First-principles data

| crystal | symmetry | system | method | remark | mean electron mass [electron masses] |
|---|---|---|---|---|---|
| CaPbHfTiO6 | Pm | - | revPBE+U | doubtful | 1.02 |
| Mg₂Cd₂HgSSe₄ | Pm | - | DFT (LDA) | - | 0.06 |
| BaPbHfZrO₆ | Pmmm | - | DFT-r2SCAN | doubtful | 0.67 |
| Ga₂Al₄As₂PSb₃ | Pm | - | PBE+D3(BJ) | - | 0.09 |
| In₄Ga₂AsP₅ | Cm | - | DFT-r2SCAN | - | 0.08 |
| W₂SSe₂Te | Cm | atomically thin sheet, layer number N = 1 | GLLB-SC | - | 0.42 |
| InGaS₃ | R3c | - | SCAN | - | 0.12 |
| Sb₂SeTe₂ | R3m | atomically thin sheet, layer number N = 1 | DFT (LDA) | - | 0.10 |
| ordered Mg₀.₇₅Zn₀.₂₅Cl₂ | P1 | - | DFT-r2SCAN | - | 0.48 |
| BaCaMo₂O₈ | I4̄ | - | DFT-PBE | doubtful | 2.31 |
| AlInGa₂O₆ | Cm | - | DFT-PBE | - | 0.23 |
| ScAlNb2O8 | C222 | - | DFT-r2SCAN | doubtful | 0.53 |